First-principles data

| compound | theory | result |
|---|---|---|
| Ar migration along the C–Si²⁺–O path at the Si(001)/SiO2 interface, with C replacing Si⁰ (model A, entry 15, Si–Si bond length 2.34 Å, Si–O–Si angle 138°) | HSE06 hybrid DFT | formation energy (reference: atom in c-Si) -5.03 eV; migration energy 0.229 eV |
| Rh Σ5(210) grain boundary with substitutional Si at the tight site | PET-MAD (a learned potential) | grain boundary segregation energy per defect -1.60 eV; grain boundary excess energy -0.211 J m⁻²; excess volume V_ex 0.910 Å |
| In-for-Si substitution at plane 3, site 4 (4-fold coordinated by Si) in a-Ti0.50Si0.50-on-Si contact sample 17 | r2SCAN (VASP, relaxed) | segregation energy relative to the bulk -1.57 eV; electron injection barrier shift 0.340 eV; dopant-induced volume change 4.92 Å3 |
| Co Σ7(123) grain boundary (structure II) interstitially co-doped with P at position 1 and B at positions 2 and 3 | PET-OMATPES (a learned potential, grain ang: 16, relaxed ang: 12) | grain boundary segregation energy per defect -1.64 eV; grain boundary excess energy -1.88 J m⁻²; excess volume V_ex 0.810 Å |
| Σ3 (110) twist boundary in molybdenum with chlorine replacing the host atom at the compressed site | PET-MAD (a learned potential) | grain boundary segregation energy per defect -1.68 eV; excess volume V_ex 0.694 Å |
| O hopping along Si⁰-Si²⁺-O at a Si(001)/SiO2 interface, model B (entry 35: Si-Si 2.42 Å, Si-O-Si 145°) at +2.0% strain | HSE06 hybrid DFT | formation energy (reference: atom in c-Si) -1.78 eV; ΔE of the hop 5.96 eV; migration energy 6.76 eV |
| migration of germanium along the 152° Si(IV)-O-Si(IV) bridge (no. 42) in model G of amorphous SiO2 | PET-MAD (a learned potential) | ΔE of the hop 0.141 eV; migration energy 1.38 eV |
| As-for-Si substitution at plane 3, site 1 (4-fold coordinated by Si) in a-Zr0.50Si0.50-on-Si contact sample 1 | PET-MAD (a learned potential, unrelaxed) | segregation energy relative to the bulk -0.301 eV |
| K diffusion via the O-Si⁴⁺-O pathway in amorphous SiO2 (model D, site 12, Si-O-Si bond angles of 115° and 124°) | PET-MAD (a learned potential) | formation energy (reference: atom in c-Si) -7.90 eV; ΔE of the hop 2.80 eV |
| chemisorbed O on 1 ML of Re on Os-covered Pt(111) strained by +2% | PET-MAD (a learned potential) | energy of adsorption of oxygen at 1/4 ML surface coverage -4.85 eV; differential O adsorption energy from 1/4 to 1/2 ML -4.67 eV; adsorption energy of oxygen on increasing the coverage from 1/2 to 1 ML -4.02 eV; vertical vibrational frequency of oxygen at a coverage of 1/4 monolayer 507 cm⁻¹ |
| wide sample 9 of the a-Ti0.50(Si,Ge)0.50/Si0.5Ge0.5 interface with the Ge atom at film site 5 replaced by B (coordination shell of 2 Ti, 2 Ge and 2 Si) | a tunnelling model on HSE06 + spin-orbit coupling | log10 of the specific contact resistivity in Ω·cm² -8.95 |
| Cu Σ13(510) GB (configuration 2) | r2SCAN (CP2K, on a learned potential's structure, transmission mesh ang: 180) | specific resistance AR 0.1455 fΩ m² |
| O2 on Mo(110) precovered with 1/4 ML O | BEEF-vdW (Quantum ESPRESSO) | O2 dissociation barrier 0.00 eV; O2 dissociative adsorption energy E_ads -7.21 eV; WF before O2 adsorption 5.07 eV |
| Si hopping along Si⁰-C(for Si³⁺)-O at a Si(110)/SiO2 interface, model G (entry 7: Si-Si 2.42 Å, Si-O-Si 128°) at -4.0% strain | PET-MAD (a learned potential) | formation energy (reference: atom in c-Si) 1.69 eV; ΔE of the hop -0.878 eV |
| O2 on a monolayer of Pd on Re(0001), with oxygen at 1/4 ML | PET-MAD (a learned potential) | O2 dissociation barrier 0.00 eV; O2 dissociative adsorption energy E_ads -1.85 eV |
| Si⁰–Si³⁺–O pathway for silicon migration in model C of the Si(110)–SiO2 interface (case 79: r_Si–Si = 2.34 Å, θ_Si–O–Si = 162°) strained by -5.0% | PET-MAD (a learned potential) | formation energy (reference: atom in c-Si) 4.05 eV; migration energy 0.415 eV |